Computed values

Q: What does PBE+D3 give for a freestanding sheet of In2Te3 in R-3m (layer count 1)?
A: The DOS within ~0.2 eV of EF is 0.393 states/eV per atom.

Q: What does DFT (PBE) give for the NiPt5Si3(010) surface in Amm2 (d_slab = 5.6 Å) (remark: doubtful: it includes the strain energy of another functional's geometry)?
A: The surface energy σ is 1.57 J/m².

Task: estimate the hybrid DFT (HSE06) result for LiSbTe2 in P-421m.
Answer: calculated band gap Eg 0.00 eV

Q: What does SevenNet-0 (machine-learned potential) give for N_i⁰ in N4Ti3Zr in Cmmm (32-atom supercell, elemental reference states)?
A: The formation energy E_f is 1.97 eV.

Q: What does DFT (PBEsol) give for Hf3CN2 in C2/m?
A: The DOS within ~0.4 eV of EF is 0.241 states/eV per atom.

Task: estimate the DFT-LDA result for the w-BN(11-20) surface (d_slab = 5.1 Å).
Answer: surface energy σ 2.76 J/m²

Task: estimate the DFT (r2SCAN) result for the zincblende GeSi(110) surface (H-passivated thin film, t = 15.7 Å).
Answer: CBM depth below vacuum 3.45 eV

Task: estimate the DFT (PBE) result for the BrSW(001) surface in F-43m (d_slab = 10.1 Å).
Answer: ionization potential (IP) 4.57 eV

Q: What does DFT (PBEsol) give for a neutral Si vacancy (site 8 of 9) in GeSi9 in R3m (30-atom cell, Ge-rich)?
A: The formation energy E_f is 2.69 eV.

Task: estimate the revTPSS result for antifluorite Li2S in Fm-3m.
Answer: calculated largest Eg near the Fermi energy 3.416 eV and calculated HOMO-LUMO energy gap ΔEHL 3.416 eV

Q: What does DFT (PBE) give for the AlGaIn2N4(11-20) surface in P3m1 (d_slab = 5.1 Å)?
A: The CBM depth below vacuum is 4.61 eV.

Task: estimate the mBJ result for Zn substituting for Ga in Ga3Al3As3SbP2 in P31m (1 in 9).
Answer: calculated largest Eg near the Fermi energy 1.806 eV and calculated HOMO-LUMO energy gap ΔEHL 0.000 eV

Task: estimate the DFT (r2SCAN) result for AsN3Nb4 in C2.
Answer: volume per atom 12.7 Å³/atom

Measurements on SSn (Pnma) find an electron affinity of 3.65 eV (single crystal, 300 K, XPS and IPES).
Task: estimate the HSE06@PBE result for a freestanding sheet of orthorhombic SSn in Pnma (layer count 5).
Answer: CBM depth below vacuum 3.33 eV

Task: estimate the DFT (PBE) result for a neutral In vacancy in Pt5InPb in P4/mmm (28-atom cell).
Answer: mean radial shift ⟨Δr⟩ of the defect's first neighbours (negative if inward) -0.096 Å and largest displacement magnitude among host-lattice atoms 0.108 Å

Task: estimate the DFT-LDA result for the Cr3Fe2(100) surface in C2/m (d_slab = 17.1 Å) (remark: doubtful).
Answer: magnetic moment per atom 0.50 μB/atom

Q: What does DFT-LDA give for the AlN2Y(11-20) surface in R-3m (d_slab = 8.0 Å)?
A: The ionization potential (IP) is 3.41 eV.

Task: estimate the DFT (PBEsol) result for a freestanding sheet of Te2W.
Answer: CBM depth below vacuum 3.54 eV

Task: estimate the PET-MAD-S 1.6 (machine-learned potential) result for As_Ge (site 2 of 2) in GeSi6 in Cm (site fraction 1/6).
Answer: substitutional energy 0.19 eV

Q: What does HSE06@PBE give for the Ga2InN3(100) surface in Cmc21 (d_slab = 14.9 Å)?
A: The calculated band gap Eg is 2.28 eV.

Experiment gives Si0.8Ge0.2 (alloy, amorphous) an optical gap of 1.62 eV (film, hydrogenated (a-Si1-xGex:H), glow discharge).
Q: What does DFT (PBE) give for As substituting for Ge in GeSi4 in C2/m (1 in 6)?
A: The calculated largest Eg near the Fermi energy is 0.539 eV and the calculated HOMO-LUMO energy gap ΔEHL is 0.000 eV.

Task: estimate the rev-vdW-DF2 result for H_i⁰ in Mo4SeTe7 in P3m1 (periodic cell with 36 atoms) (remark: doubtful: the moment doesn't fit the electron count, so bands are partly filled on this k-mesh).
Answer: total spin moment per cell 0.621 μB and largest atomic spin magnetic moment 0.135 μB

Q: What does DFT (PBEsol) give for the S2Zr(100) surface in Pca21 (d_slab = 9.6 Å)?
A: The surface energy σ is 1.08 J/m².

Q: What does DFT-LDA give for the CGeSi2(100) surface in Pmn21 (d_slab = 3.4 Å)?
A: The CBM depth below vacuum is 4.30 eV.

Task: estimate the DFT (PBE) result for a freestanding sheet of Hf3SSe7Ta in Cm (layer count 1).
Answer: electron work function 4.97 eV

Q: What does RPBE give for Ge2Sn3Si3 in R3m?
A: The DOS within ~0.4 eV of EF is 0.057 states/eV per atom.

Task: estimate the DFT (PBE) result for B4CoLu2Ru5 in Cmmm.
Answer: DOS within ~0.4 eV of EF 0.642 states/eV per atom

Task: estimate the MACE-MPA-0 (machine-learned potential) result for O4SiSn in C2.
Answer: lowest optical phonon frequency at Γ (imaginary shown as negative) 73.96 cm^-1

Q: What does DFT (PBE) give for the B2 AlCo(110) surface (d_slab = 10.0 Å)?
A: The DOS within ~0.2 eV of EF is 0.588 states/eV per atom.

Task: estimate the DFT-LDA result for the PbSi9(11-20) surface in R3m (d_slab = 5.9 Å).
Answer: ionization potential (IP) 4.35 eV

Q: What does MACE-MPA-0 (machine-learned potential) give for Co2Ge6IrMn3 in Cmmm?
A: The GH is 75.85 GPa, the aggregate Young's modulus Y (VRH) is 192.9 GPa, the highest Γ-point phonon frequency of the simulation cell is 301.8 cm^-1, the polycrystalline Poisson's ratio ν (Hill average) is 0.272, the isotropic aggregate VP is 5.360 km/s and the aggregate shear-wave velocity VS is 3.002 km/s.

Task: estimate the DFT (PBEsol) result for GeHfO4 in P2/c.
Answer: average electron effective mass 0.55 m_e